Computed values

* Li11FeW7O28 (Cm): r2SCAN+U K_0 66 GPa
* MgBe3Te4 (P-43m): DFT (r2SCAN) K_0 52 GPa